r2SCAN meta-GGA gives the (100) surface of BiSbSe3 [Pnma] (11.6 Å film) an E_vac − E_CBM of 4.3 eV.